{"compound": "BiCa2S4Tl", "space_group": "Cmmm, No. 65", "method": "r2SCAN with spin-orbit coupling", "E_inv (r2SCAN, negative for inverted bands) [eV]": -0.03}
{"compound": "AgBaP", "space_group": "P63/mmc, No. 194", "method": "r2SCAN with spin-orbit coupling", "E_inv (r2SCAN, negative for inverted bands) [eV]": 0.84}
{"compound": "BaGaBi", "space_group": "P-3m1", "method": "r2SCAN with spin-orbit coupling", "E_inv (r2SCAN, negative for inverted bands) [eV]": -0.62}
{"compound": "BaO3Se", "space_group": "Pm-3m, No. 221", "method": "r2SCAN with spin-orbit coupling", "E_inv (r2SCAN, negative for inverted bands) [eV]": -2.21}
{"compound": "PbSb2Te4", "space_group": "R-3m, No. 166", "method": "r2SCAN with spin-orbit coupling", "E_inv (r2SCAN, negative for inverted bands) [eV]": -0.13}
{"compound": "BaLiSb", "space_group": "P63/mmc, No. 194", "method": "r2SCAN with spin-orbit coupling", "E_inv (r2SCAN, negative for inverted bands) [eV]": 1.07}
{"compound": "As2K3Tl3", "space_group": "P-62m, No. 189", "method": "r2SCAN with spin-orbit coupling", "E_inv (r2SCAN, negative for inverted bands) [eV]": -0.08}
{"compound": "ScSe2Tl", "space_group": "R-3m, No. 166", "method": "r2SCAN with spin-orbit coupling", "E_inv (r2SCAN, negative for inverted bands) [eV]": 1.31}